DFT results

| Compound | Space group | Functional | Energy of formation [eV/atom] |
|---|---|---|---|
| Ni₁₀BaP₆ | Cmce | r2SCAN | -0.7 |
| PdNi₆O₈ | Fm3̄m | r2SCAN+U | -1.1 |
| LaHfPd4Al2 | P-6m2 | r2SCAN | -0.8 |
| Ta₂AgO₆ | C2/m | r2SCAN | -2.4 |
| C12H5Cl5 | P-1 | r2SCAN+rVV10 | -0.1 |
| FrY(CO3)2 | C2/c | r2SCAN | -2.3 |
| PdRhYGe₂ | P4/nmm | r2SCAN | -0.9 |
| V₄TaZr | F4̄3m | r2SCAN | 0.0 |
| Bi₃AuBa₃ | Imm2 | r2SCAN+rVV10 | -0.9 |
| BaZrS₃ (barium zirconium sulfide) | P6₃/mmc | r2SCAN+rVV10 | -2.1 |
| FeCuLa₂O₆ | P2₁/c | r2SCAN+U | -2.6 |
| Ga₂InPd₂Sc | P3̄m1 | r2SCAN | -0.6 |
| ScCuS₂ | R3m | r2SCAN | -1.5 |
| Au₃Se₅ | P1 | r2SCAN+rVV10 | 0.0 |
| BiPb₂NaBr₈ | P2/m | r2SCAN+rVV10 | -1.1 |
| Ga₂K₂Sb₂O₇ | P3̄m1 | r2SCAN | -1.9 |
| V6CrSi | Amm2 | r2SCAN | -0.2 |
| K₂SmMoO₈P | Ibca | r2SCAN | -2.8 |
| C16H10N2O3 | P-1 | r2SCAN+rVV10 | -0.1 |
| Sc₈P₃OS₃ | R3̄m | r2SCAN | -1.9 |
| InAgCaSr | F4̄3m | r2SCAN | -0.4 |
| Ag2Sc2USe6 | C2/m | r2SCAN+rVV10 | -1.3 |
| Hf6ZnSe2 | P-62m | r2SCAN | -0.6 |
| ZrNpBa₂O₆ | C2/m | r2SCAN | -3.5 |